With r²SCAN, we obtain for Ni3Al2 (Fdd2, orthorhombic) a mean net atomic charge of Ni from Bader analysis of -1.23 e and a mean net atomic charge of Al from Bader analysis of 1.85 e.

Calculations on Zr2Bi (Cmcm, orthorhombic) with r²SCAN yield a DOS at the Fermi level of 0.71 per eV per atom.

With r²SCAN, we obtain for Mn22GeC6 (P-1, triclinic) a dNN(Mn–C) of 2.02 angstrom, a Mn–Mn nearest-neighbor distance of 2.35 angstrom and a dNN(Mn–Ge) of 2.56 angstrom.

Calculations on TlAcSeS (R3m) with r²SCAN+rVV10 shifted to the HSE06 gap yield a calculated E_onset − Eg of 0.50 eV, a direct-transition absorption onset at α = 10 × 10⁴ cm⁻¹ of 3.68 eV, a direct contribution to the absorption coefficient at 589 nm of 0.00 per μm and an ideal solar cell efficiency for a 0.5 μm thick absorber with direct absorption only of 5.5 %.